Within r2SCAN, the neutral Va$_{Hf}$ defect in monoclinic HfTiO$_4$ (space group C2/m) (supercell size: 36 atoms, reference: pure elements) (remark: doubtful: it includes the strain energy of another functional's geometry) is found to have a ΔE$_f$ of 15.01 eV.
Within PBEsol, Ge3Sn2SiN8 (space group Pm) (remark: doubtful) is found to have a hole conductivity effective mass (directional harmonic mean) of 3.733 m0.
A neutral Mg vacancy in Mg2InGa3O8 (space group R-3m) (28-atom cell, from the pure elements) was studied in SevenNet-0 (machine-learned potential), where its ΔE$_f$ equals 8.31 eV.
A sheet of 2H-WTe2 (space group P63/mmc) (2 layers) was studied in revTPSS, where its ionization energy equals 4.70 eV.
Within PBE, the (010) surface of Al5PAs3Sb (space group Imm2) (8.2 Å film) is found to have an ionization energy of 4.97 eV.
monoclinic Sn$_4$S$_6$TeSe (space group Pm) was studied in PBEsol+D3(BJ), where its calculated bandgap energy equals 0.00 eV.
The (0 1 0) face of monoclinic Ba$_2$LaNbO$_6$ (space group C2/m) (12.1-Å-thick slab) was studied in WC (remark: doubtful: it includes the strain energy of another functional's geometry), where its surface energy γ equals 1.07 J/m^2.
Within PBE+D3(BJ), a 2D slab of rhombohedral Sb$_2$S$_3$ (space group R-3m) (N = 3 layers) is found to have an E$_{vac}$ − E$_{CBM}$ of 5.13 eV.
Within PBEsol, the (1 1 1) face of cubic SrF$_2$ (space group Fm-3m) (6.6-Å-thick slab) is found to have a surface energy γ of 0.38 J/m^2. Measurements on the (111) surface of SrF2 (Fm-3m) find a surface energy of 0.356 J/m² (single crystal, (111) face, cleavage).
Within PBEsol, rhombohedral Ge$_3$Si$_7$ (space group R3m) is found to have a unit cell dimension a of 3.889 Å and a c of 47.60 Å.
Within PBEsol, cubic Cs$_4$SnTe$_4$ (space group P-43m) is found to have an enthalpy of formation of -0.81 eV/atom.
Within LDA, the neutral Va$_{Mg}$ defect (site 3 of 4) in trigonal MgZnO$_2$ (space group P3m1) (supercell of 48 atoms) (remark: doubtful: the moment doesn't fit the electron count, so bands are partly filled on this k-mesh) is found to have a net spin magnetic moment per cell of 1.673 μ_B and a highest spin moment of any atom of 0.334 μ_B.
Within PBE, orthorhombic Sc$_3$Al$_2$N$_5$ (space group Immm) is found to have a bulk elastic modulus of 208 GPa.
omega-Ti was studied in optB86b-vdW, where its electronic density of states near the Fermi level (within about 0.4 eV) equals 1.073 states/eV per atom.
The neutral Va$_{Cl}$ defect (site 1 of 2) in a sheet of Zr$_4$N$_4$Cl$_3$Br (supercell of 36 atoms) was studied in r²SCAN+D3(BJ), where its net spin magnetic moment per cell equals 1 μ_B and its highest spin moment of any atom equals 0.075 μ_B.
Within PET-OMAD-S (machine-learned potential), a 2D slab of NbWTe4 is found to have an enthalpy of formation of -0.25 eV/atom.